Simulation summary

Crystal	Symmetry	Case	Method	Remark	Result
amorphous InGaZnO4 of low density (5.24 g/cm³)	-	O atom (bonded to 1 In and 2 Ga at 1.86 to 2.17 Å), defect-free, quenched sample 8	r2SCAN with semicore states	such values missed their lab check; a learned potential made the glass	oxygen-17 quadrupolar coupling C_Q 5.55 MHz
bare Cu(111) slab	-	reaction [C4H9S]* + Hf(OtBu)4 → OtBu* + [C4H9S]Hf(OtBu)3* (Hf(OtBu)4 = tetrakis(tert-butoxo)hafnium) at a full inhibitor layer of butanethiol (bound by BuSH → C4H9S* + ½ H2; 6.1 per nm²), less one molecule per cell,, surface cell area 1.48 nm², p = 10 Pa	transition-state theory on r2SCAN+rVV10	not checked against measurements; a higher saddle may lie on the way; a product has no bond to the surface, and might desorb; a surface atom is drawn up, over an unknown barrier; an inhibitor lifts off the surface, over an unknown barrier; an unconfirmed saddle; the product can fall back, so it assumes a further step that takes 1 s; the separated products may be too high; with estimated vibrations	log10 of the site-normalized net reaction rate in s⁻¹ at 150 °C, with competing channels neglected -44.8; log10 of the site-normalized net reaction rate in s⁻¹ at 250 °C, with competing channels neglected -39.8; log10 of the site-normalized net reaction rate in s⁻¹ at 350 °C, with competing channels neglected -36.4
a-C:H with a hydrogen content of 36 at.% (simulation cell C96H54)	-	one N2 molecule, static, min.-energy site, 1 cell, d(center–nearest atom) = 2.69 Å in pristine glass, min. contact d(N···H) = 2.62 Å	r2SCAN+rVV10	the glass is a bond-switching model; for the intact gas, which may also react with the glass	net AIM charge on the molecule -0.02 e; molecular bond length 1.113 Å; maximum displacement magnitude among the glass matrix atoms 0.09 Å; deformation energy of the glass 0.00 eV
TiAl3	I4/mmm, #139	Zn diffusion by exchange with a vacancy, substitutional on the Al site, paired with an Al vacancy, chemical potentials limited by the elemental phases or spontaneous vacancy formation, competing compounds neglected	PBEsol on r2SCAN geometries	the same calculation in r2SCAN missed its lab check; an upper bound; diffusion in real samples may be far faster	diffusion activation energy at the equilibrium vacancy concentration under Ti-rich conditions 2.84 eV; diffusion activation energy at the equilibrium vacancy concentration under Al-rich conditions 3.38 eV
gaseous WF(NH2)⁺	-	quartet, cation of: amidofluorotungsten	ωB97X-D3(BJ)	-	internuclear separation R(W–F) 1.812 Å; internuclear separation R(W–N) 1.868 Å; F–W–N angle 137 degrees
4H-SiC	P63mc, #186	Fe atom occupying a Si lattice site, 4H structure, uncharged defect at the h site of the Si sublattice, mean over all directions	r2SCAN + T-matrix and Boltzmann transport	this method missed its lab check	n_defect for a 10% reduction in κL at room temperature 8.1e+18 cm⁻³; n_defect for a 50% reduction in κL at room temperature 1.7e+20 cm⁻³
TaSi2	P6222	off-center P on Ta's site	DFT-PBEsol	not checked against measurements	relative formation energy of P (most stable site = 0) under extreme Ta-rich conditions, at which a native defect forms at no energy cost 6.20 eV; relative formation energy of P (most stable site = 0) under extreme Si-rich conditions, at which a native defect forms at no energy cost 0.00 eV; ΔEf relative to the most stable P site (midpoint chemical potentials) 3.09 eV
(0001)-oriented wurtzite AlN between short-circuited silicon-terminated CoSi2(001) electrodes	-	8 cation planes thick, fluorite-type CoSi2 strained to fit the film, abrupt single-domain model, planes counted from the interface that the polarization points away from	r2SCAN+rVV10	not checked against measurements; an electrode reconstructed	cation ⟨q_Bader⟩ in cation layer 1 2.40 e; cation ⟨q_Bader⟩ in cation layer 2 2.40 e; cation ⟨q_Bader⟩ in cation layer 3 2.40 e; cation ⟨q_Bader⟩ in cation layer 4 2.40 e; cation ⟨q_Bader⟩ in cation layer 5 2.40 e; cation ⟨q_Bader⟩ in cation layer 6 2.40 e
zincblende BP	F-43m, #216	C atom occupying a B lattice site, 1 × 10²⁰ cm⁻³ neutral defects, each with 1 unpaired spin	PBEsol (partly with r2SCAN force constants) + T-matrix and Boltzmann transport	the same calculation in r2SCAN missed its lab check; leaves out scattering by the defect's spin or reorientation; from a small supercell, whose images affect the defect strongly; sensitive to a small gap between the defect's levels	average phonon-defect scattering rate at 1.5 THz due to the mass difference only 5.7e-05 ns⁻¹; average phonon-defect scattering rate at 2 THz due to the mass difference only 0.00018 ns⁻¹; average phonon-defect scattering rate at 3 THz due to the mass difference only 0.00098 ns⁻¹; average phonon-defect scattering rate at 4 THz due to the mass difference only 0.0034 ns⁻¹; average phonon-defect scattering rate at 6 THz due to the mass difference only 0.029 ns⁻¹; average phonon-defect scattering rate at 8 THz due to the mass difference only 0.10 ns⁻¹
amorphous In-Zn oxide (In:Zn = 1:1)	-	Zn atom (bonded to 5 O; 2.48 Å from the defect) at interstitial H (charge +1; as a hydroxyl; nearest metals Zn at 2.3 Å, Zn at 2.5 Å, In at 2.7 Å, Zn at 2.7 Å and In at 2.9 Å)	DFT-r2SCAN	such values missed their lab check; a learned potential made the glass; includes a lasting rearrangement of the glass	⁶⁷Zn quadrupole coupling constant (C_Q) 17.2 MHz; quadrupole asymmetry parameter η 0.63
one Ti atom on free-standing monolayer 1H-MoS2 with a vacancy of one Mo and three of its S neighbours (cut from the upper face)	-	where it lands from above	r2SCAN+rVV10	-	Bader charge of Ti 1.48 e; Hirshfeld magnetic moment of Ti 0.41 Bohr magnetons; total spin magnetic moment 2 Bohr magnetons; shortest Ti-S distance 2.29 Å; shortest Ti-Mo distance 2.90 Å
sixth intermediate in the aqueous cleavage of the Si-N bond of Si(NH2)3-N(SiH3)2 (a cluster model of silicon nitride) by water (helped by HF)	-	3 further explicit waters, etchant at 1 mol/L, associative path; at this point: adduct	ωB97M-V/SMD//B3LYP-D4	-	Wiberg index of the scissile Si–N bond to the leaving group 0.40; intrinsic atomic orbital (IAO) charge on the Si center 1.72 e; IAO charge q(N) of the leaving atom -1.10 e
HfZrO4	P21, #4	Cu atom occupying a Hf lattice site, atomically ordered alloy	DFT-HSE06	a further charge may be stable; the carriers may be the host's own; a charge may not be stable; this method missed its lab check	maximum stable charge state, q_max 3 e
OH-terminated α-quartz SiO2(0001) (9.7 geminal silanols/nm²)	-	etch step (*O)2Si(OH)2 + SF4(g) → (*O)2SiF(OH) + SF3(OH)(g) (SF4 replacing OH), A = 1.44 nm² per surface cell	transition-state theory on r2SCAN+rVV10	this method missed its lab check on barriers	log10 of the rate in s⁻¹ at which a free site reacts over the barrier with the gas at 1 Torr, 25 °C -10.7; log10 of the rate in s⁻¹ at which a free site reacts over the barrier with the gas at 1 Torr, 250 °C -6.0; log10 of the rate in s⁻¹ at which a free site reacts over the barrier with the gas at 1 Torr, 600 °C -3.3; log10 of the rate constant (s⁻¹) from the adsorbed state at 25 °C -4.5; log10 of the rate constant (s⁻¹) from the adsorbed state at 250 °C 2.1; log10 of the rate constant (s⁻¹) from the adsorbed state at 600 °C 5.6
Ti(NH2)F4 adsorbed on N/Ti-terminated TiN(100)	-	-	rev-vdW-DF2	this method missed its lab check	formation energy w.r.t. Ti(s) + HF(g) + NH3(g) + H2(g) -9.56 eV
elementary step CHC* → CH* + C* on NiSi(111) with mixed Ni/Si termination	-	-	r2SCAN+rVV10//rev-vdW-DF2	not checked against measurements; the surface itself rearranges	energy of reaction with all species adsorbed separately -0.34 eV
SiH3OC(CH3)(CHC(CH3)(O)) surface species on Mo(321)	-	-	rev-vdW-DF2	this method missed its lab check; a lower, chelated state may have been missed; some starts fell apart, so it may be short-lived	surface binding energy of the adsorbate, Eb (negative if bound) -4.22 eV; ΔEf [CH4(g)/H2O(g)/SiH4(g)/H2(g) reference] 0.92 eV
Si0.5Ge0.5(100) surface with OH on the Si atom and H on the Ge atom of every dimer, on alternating sides of the dimer row	-	etch step (*Ge)(*GeH)(*Si)Si(OH) + HF(g) + H2O(g) → (*Ge)(*GeH)SiF(OH) + *SiH + H2O(g) (HF breaking the Si-Si back bond, with H2O as the proton's relay), 1.22 nm² surface cell, reaction at Si breaking its 2.36 Å bond, initial-state bond distances 1.66 Å (O), 2.36 Å (Si), 2.40 Å (Ge) and 2.47 Å (Ge)	transition-state theory on HSE06-D3(BJ)//r2SCAN+rVV10 with a ωB97M-V cluster correction	r2SCAN+rVV10 missed its lab check on barriers; one random arrangement of the alloy; other bonds change too	log10 of the rate constant in s⁻¹ for reaction from the adsorbed state at 25 °C -15.4; log10 of the rate constant in s⁻¹ for reaction from the adsorbed state at 250 °C -3.6; log10 of the rate constant in s⁻¹ for reaction from the adsorbed state at 600 °C 2.7
zincblende InP	-	Ru atom occupying an In lattice site	DFT-HSE06	less sure for a partly filled d or f shell; a charge may not be stable	charge-state transition level (0/−) referenced to the VBM 1.41 eV; charge-state transition level (0/−) under the CBM 0.00 eV
hydroxylated wurtzite ZnO(0001) with a bridging OH density of 5.6 × 10¹⁴ cm⁻²	-	O atom (in C5H7O2; bonded to C, and to Zn of the surface; one of 2 alike) of reacted acetylacetone (enol) (split into C5H7O2 (on Zn) and H (on O)), coverage = 0.92/nm2	r2SCAN ΔSCF on r2SCAN+rVV10 geometries	the slab has an unscreened polarization field; other products may be lower	final-state contribution to the O 1s core-level shift relative to the substrate peak 0.87 eV
fourth transition state in the aqueous cleavage of the Si-O bond of Si(OSiH3)F2-OSiH3 (a cluster model of SiO2) by HF	-	6 further explicit waters, etchant at 1 mol/L, associative path; at this point: Si-O breaks	ωB97M-V/SMD//B3LYP-D4	-	Wiberg index of the scissile Si–O bond to the leaving group 0.05; intrinsic atomic orbital (IAO) charge on the Si center 2.00 e; IAO charge q(O) of the leaving atom -0.91 e
gaseous RhCp(py)⁺	-	doublet, rearranged, cation of: (cyclopentadienyl)(pyridine)rhodium	ωB97X-D3(BJ)	-	shortest Rh–C distance 2.136 Å; internuclear separation R(Rh–N) 2.081 Å
the gas-phase dissociative electron attachment e⁻ + Pt(acac)2 → Pt(acac)⁻ + acac	-	acac: acetylacetonato	ωB97M-V//ωB97X-D3(BJ)	not checked against measurements	0 K thermochemical threshold energy 3.65 eV
ZrSi2	Cmcm	randomly placed interstitial O atoms, 11.8 per 100 lattice sites	DFT-PBEsol	-	r.m.s. atomic displacement √⟨u²⟩ relative to the lattice sites 0.22 Å; largest principal strain against the perfect crystal at equal volume (in any cell, uncertain by up to 2 points) 2.3 %; mean number of silicon neighbours around an interstitial 1.9; mean number of zirconium neighbours around an interstitial 1.9
w-AlN:B with B at 8.33% of cation sites	-	(0001) film, biaxial strain ε = -1%, one Al44B4N48 quasirandom cell, lowest-lying unconstrained +P to −P path found, 48 f.u.	r2SCAN+rVV10	not checked against measurements	ferroelectric switching energy barrier 89.3 meV per formula unit
diamond cubic Si	Fd-3m, #227	O interstitial adjacent to a substitutional N atom, charge -1, C1 symmetry, local vibrational mode: the 3rd highest of 4	DFT-r2SCAN	-	KE(defect N)/KE(mode) 0.75; squared amplitude of the normalized mass-weighted eigenvector on a Si atom 1.62 Å from the defect O 0.11; squared amplitude of the normalized mass-weighted eigenvector on a Si atom 1.84 Å from the defect N 0.07; squared amplitude of the normalized mass-weighted eigenvector on a Si atom 1.80 Å from the defect N 0.06; angle between ⟨111⟩ and the displacement of the defect N atom 23 degrees
amorphous WO3 with 4.1 OH per nm² (a model of tungsten's native oxide)	-	reaction O-H* + MoO2Cl2 → O-MoOCl2(OH)*, 1.46 nm² cell	HSE06-D3(BJ)//r2SCAN+rVV10	r2SCAN+rVV10 missed its lab check on barriers; one patch of a glass that a learned potential made	transition-state energy relative to the adsorbed state 0.30 eV; transition-state energy referenced to the reactants at infinite separation -0.57 eV
surface reaction CH2CH* + O* ⟶ CH2C* + OH* on the Rh(211) slab	-	-	RPBE//rev-vdW-DF2	not checked against measurements	energy of reaction with all species adsorbed separately -0.23 eV
amorphous indium-gallium oxide (1:5 In:Ga)	-	Ga atom (bonded to 4 O; 2.96 Å from the defect) at an O vacancy holding two H (charge 0; as two H on metals; the missing O was bonded to 3 Ga; nearest metals Ga at 2.0 Å, Ga at 2.0 Å, Ga at 2.5 Å, Ga at 3.2 Å and Ga at 3.6 Å)	DFT-r2SCAN	not checked against measurements; a learned potential made the glass; with the core hole its sign may differ	Ga 1s BE shift (initial state only) vs. mean Ga BE of the defect-free film 0.18 eV; initial-state contribution to the Ga 1s binding energy shift, referenced to the same atom with no defect present -0.09 eV
gaseous tris(acetylacetonato)cobalt (Co(acac)3)	-	C atom (bonded to 3 H and C; one of 6 alike), isolated molecule	r2SCAN ΔSCF on r2SCAN+rVV10 geometries	-	C 1s core ionization energy (vacuum-level reference, calibrated using one measured peak) 290.35 eV; C 1s core-level shift with respect to C bound to 4 H atoms in gaseous CH4 -0.49 eV; C 1s binding-energy shift excluding final-state relaxation, relative to C coordinated to 4 H in gaseous CH4 0.46 eV; final-state relaxation contribution to the C 1s chemical shift from carbon bonded to 4 hydrogen atoms in the free CH4 molecule -0.95 eV
reaction Co(tmeda)Cl2* → CoCl2* + tmeda* on Co(0001)	-	tmeda: tetramethylethylenediamine	harmonic transition-state theory on rev-vdW-DF2	this method missed its lab check on barriers; a lower path, on which other bonds change too, may exist; the barrier may be far too high, as the path may not begin at the reactant's lowest pose; it probably has a faster way to split; only an estimate, as no saddle converged	log10(k_rev/s⁻¹) at 300 °C, per site at unit coverages 0.1; log10 of the reactive sticking coefficient at 300 °C 0.0
the gas-phase reaction Ir(MeCp)(chd) → IrH(chd) + cyclo[C(CH2)CHCHCHCH]	-	chd: 1,3-cyclohexadiene	RPBE//PBE0-D3(BJ)	the same calculation in ωB97M-V missed its lab check on main-group barriers; the saddle lies below the separated products; a bond opens before this saddle, over an unknown barrier	ΔH‡_298 (single step) 171.4 kJ mol⁻¹